Calculated properties

Within r²SCAN, tetragonal CuHgBeAlTe$_4$ (space group I$\bar{4}$) is found to have a computed band-gap energy of 1.17 eV.
monoclinic SrScGaSiO$_6$ (space group P2$_1$/c) was studied in HSE06, where its computed band-gap energy equals 6.27 eV.